First-principles data

compound & space group & system & theory & result \\
\hline
Sc5Co4Sn & P4/mmm & - & LDA (VWN) & magnetic moment per atom 0.00 μB/atom \\
hexagonal CaPt$_6$B$_2$ & P6/mmm, #191 & - & PET-OMAD-S (machine-learned potential) & minimum optical phonon frequency ω$_{min}$ at the Γ point (imaginary modes negative) 80.30 cm^-1 \\
monoclinic PtVMoTe$_6$ & Cm, #8 & - & r2SCAN+rVV10 & V/N 25.4 A^3/atom \\
monoclinic CsPH & C2/m, #12 & - & SCAN & CBM effective mass 0.75 m_e \\
Mn3Sn2Se2 & R-3m & spins ferromagnetic & DFT-r2SCAN & N(E) within ~0.4 eV of E$_F$ 0.597 states/eV per atom; spin polarization near the Fermi level -2.19 %; highest spin magnetic moment among all atomic sites 2.781 μB \\
M-type LuTaO$_4$ & - & - & DFT-HSE06 & shortest O nearest-neighbour distance 1.861 angstrom; longest O–neighbour distance in the first coordination sphere 1.944 angstrom \\
monoclinic MgCd$_3$Zn$_2$Se$_6$ & Cm, #8 & under biaxial strain of -0.5% in the (001) plane & PET-OMat-S (machine-learned potential) & V/N 27.1 A^3/atom \\
CuZr & Cm & -4.5% uniaxial strain along [001] & SevenNet-l3i5 (machine-learned potential) & strain energy per atom 4.619 meV per atom; σ$_{uniaxial}$ (tensile > 0) -1.817 GPa \\